DFT (r2SCAN) run on LiMn4AlAs4 (space group I-42m) finished: E_f = -0.5 eV per atom
DFT (PBE) run on Mo4PtB4 (space group P2221) finished: E_f = -0.4 eV per atom
r²SCANh run on Bi2S3 (space group P-3m1) finished: E_f = -0.4 eV per atom [experimental value: Bi2S3 (bismuthinite, Pnma): formation enthalpy = -143.1 kJ/mol]
r²SCAN+U run on Na3Fe6O10 (space group Cm) finished: E_f = -1.7 eV per atom
DFT (r2SCAN) run on Ti2VSb (space group Ama2) finished: E_f = -0.4 eV per atom
r²SCAN+D4 run on As2Te (space group P-3m1) finished: E_f = 0.1 eV per atom
DFT (r2SCAN) run on Ca5Mn2O8 (space group Immm) finished: E_f = -2.8 eV per atom
DFT (r2SCAN) run on Cs3Li2Mn3Se6 (space group F222) finished: E_f = -1.2 eV per atom
r²SCAN+rVV10 run on Y2PtTe2 (space group R-3m) finished: E_f = -1.2 eV per atom
r²SCAN+D4 run on BiIrTe (space group P2_13) finished: E_f = -0.3 eV per atom
r²SCAN+U run on LiMnFe2O4 (space group P1) finished: E_f = -1.8 eV per atom
DFT (PBE) run on A15 V3Sn finished: E_f = -0.1 eV per atom [experimental value: formation enthalpy = -66.9 kJ/mol (cubic, 298 K)]
DFT (PBE) run on Ti2O2N (space group Pnma) finished: E_f = -2.3 eV per atom
DFT (r2SCAN) run on Ta5Ni4P4 (space group I4/m) finished: E_f = -0.8 eV per atom
r²SCAN+rVV10 run on K2CuCl2F2 (space group Cmce) finished: E_f = -2.2 eV per atom
r²SCAN+rVV10 run on InTaSe2 (space group P-6m2) finished: E_f = -0.7 eV per atom